Simulation summary

rev-vdW-DF2 gives CH3O adsorbate on PtSi(011) with Si termination, indexed with axes b < a < c a shortest bond from adsorbate O to surface Si of 1.64 Å, a C-H bond length within the adsorbate of 1.10 Å and a C-O bond length within the adsorbate of 1.43 Å.
r2SCAN gives interstitial H in amorphous In-Ga-Zn oxide (In:Ga:Zn = 3:1:2) (mean over sites) (remark: a learned potential made the glass; not checked against measurements) a lowest single-hop barrier (charge +1, the proton moves to another O) of 0.68 eV.
HSE06 on r2SCAN geometries gives an O atom (bonded to 2 In and 1 Zn; 2.87 Å from the defect) at interstitial H (charge -1; as H on metal; nearest metals Ga at 1.6 Å, In at 2.7 Å, Zn at 2.8 Å, In at 3.1 Å and Ga at 3.5 Å) in In-Ga-Zn oxide (amorphous, 2:2:1 metal atomic ratio) (remark: such values missed their lab check; a learned potential made the glass; usually not the lowest form at this charge; includes a lasting rearrangement of the glass) a quadrupole coupling C_Q of ¹⁷O of 5.92 MHz.
r2SCAN-D4//ωB97X-D3(BJ) gives the gas-phase dissociative electron attachment e⁻ + RhCp(N2) → Rh(N2)⁻ + Cp (remark: not checked against measurements; a ground state's spin is unsure) a thermochemical threshold energy at 0 K of 2.08 eV.
rev-vdW-DF2 gives OSiO on Si-terminated tetragonal WSi2(112) (remark: the surface itself rearranges) a shortest bond from adsorbate O to surface Si of 1.77 Å, a shortest bond from adsorbate Si to surface W of 2.38 Å, a shortest bond from adsorbate Si to surface Si of 2.49 Å and a longest O-Si bond length within the adsorbate of 1.67 Å.
r2SCAN gives the (431) twin boundary in θ-CuAl2 a radius of the largest interstitial hole, to the nearest nucleus of 2.02 Å.
ωB97M-V//ωB97X-D3(BJ) predicts that the gas-phase dissociative electron attachment e⁻ + BMe2I → BMeI + CH3⁻ (remark: not checked against measurements) has a thermochemical threshold energy at 0 K of 4.48 eV.
scalar-relativistic CCSD(T) predicts that an isolated neutral He–Tc atom pair (energies in the center-of-mass system, classical scattering by the repulsive branch of the lowest state identified) (remark: not checked against measurements) has a momentum-transfer cross section (at 100 eV) of 1.56 Å², a momentum-transfer cross section (at 300 eV) of 0.802 Å², a momentum-transfer cross section (at 1000 eV) of 0.328 Å² and a momentum-transfer cross section (at 3000 eV) of 0.115 Å².
r2SCAN + Boltzmann transport with a constant mean free path predicts that Chevrel phase CdMo6S8 (after r2SCAN structural relaxation) (remark: this method missed its lab check; the bands' parts of the mean Hall coefficient nearly cancel, so unequal scattering could change even its sign) has an apparent carrier density from the size of the mean Hall coefficient at 295 K of 10.3 ×10²² cm⁻³ and a Hall mobility at 295 K per nm of mean free path of 0.194 cm²/(V s).
HSE06 ΔSCF predicts that an O atom (bonded to 1 H at 0.96 Å, 1 Ga at 1.85 Å and 1 Zn at 2.16 Å; bonded to the added H; 0.8 Å into the amorphous InGa3Zn2O8 from the interface) at interstitial H (charge +1; 0.7 Å into the amorphous InGa3Zn2O8 from the interface) in a stack of a-Al2O3-coated a-InGa3Zn2O8 (remark: atoms' shifts narrowly missed their lab check; one small model of the interface; includes a wider rearrangement of the stack) has a core-level O 1s binding-energy shift (relative to the mean line inside the amorphous InGa3Zn2O8 without the defect) of 1.35 eV.
ωB97M-V//ωB97X-D3(BJ) predicts that the gas-phase dissociation NCl2Br⁻ (much stretched) → NClBr + Cl⁻ (remark: not checked against measurements) has a dissociation energy at 0 K of 0.47 eV.
r2SCAN+rVV10 gives the reaction O-H* + MoO2Cl2 → O-MoO2Cl* + HCl at a full inhibitor layer of iodoethane (bound by EtI + H* → C2H5* + HI; 4.5 per nm²) on amorphous Al2O3 surface with an OH density of 7.2 nm⁻² (lateral cell area: 1.11 nm²) (remark: not checked against measurements; a higher saddle may lie on the way; an unconfirmed saddle; one patch of a glass that a learned potential made; the slab has a lower form) a transition-state energy (relative to the separated reactants) of -0.54 eV and an activation barrier (from the adsorbed state) of 0.46 eV.
PBE0-D3(BJ)//ωB97X-D3(BJ) gives SnF4⁻ formation through loss of neutral H2O in DEA to gaseous SnF4(OH2) (remark: not checked against measurements) a thermochemical threshold energy at 0 K of -1.81 eV.
PBE0-D3(BJ)//ωB97X-D3(BJ) gives gaseous RhOBr⁺ (quartet, cation of: bromooxorhodium) (remark: the doublet is spin-contaminated, so the true gap may differ much; a ground state's spin is unsure) an electronic energy of the doublet relative to the quartet of 0.11 eV.
transition-state theory on rev-vdW-DF2//r2SCAN+rVV10 gives the reaction MoO2Cl2 → MoO2Cl* + Cl* at a full inhibitor layer of phenol (bound by phenol → C6H5O* + ½ H2; 2.6 per nm²) on Mo (110), bare (A = 1.54 nm², P = 10 Pa) (remark: not checked against measurements; from a constrained structure, not a true saddle; the product can fall back, so it assumes a further step that takes 1 s; with estimated vibrations) a log10 of the net rate per site in s⁻¹, ignoring competing reactions (250 °C) of -13.6, a log10 of the net rate per site in s⁻¹, ignoring competing reactions (400 °C) of -13.8 and a log10 of the net rate per site in s⁻¹, ignoring competing reactions (550 °C) of -13.8.
r2SCAN predicts that wurtzite GaN alloyed with Mg and Ta at 33.3% and 16.7% of the cation sites, respectively (fully relaxed, single Ga24Mg16Ta8N48 SQS, single domain) (remark: not checked against measurements) has a piezoelectric constant e33 of 1.62 C/m², a piezoelectric constant e31 of -0.39 C/m², a piezoelectric constant e15 of -0.18 C/m² and a piezoelectric constant e31,f of a clamped film of -1.16 C/m².